| Compound | Symmetry | Functional | Calculated band gap [eV] | experimental value |
|---|---|---|---|---|
| NiAl2 | Fm-3m | DFT-HSE06 | 0.00 | - |
| Mo3Pt | P2/m | DFT-HSE06 | 0.00 | Mo3Pt (phase not stated): band gap 0 eV (a metal, no gap) |